{"compound": "InSc4Y2N7", "space_group": "C2/m", "system": "neutral N vacancy (V(N)) (next to 5 Sc and 1 Y), supercell size: 42 atoms, reference: pure elements", "method": "DFT-HSE06", "remark": "doubtful: it includes the strain energy of another functional's geometry", "ΔEf [eV]": 3.76}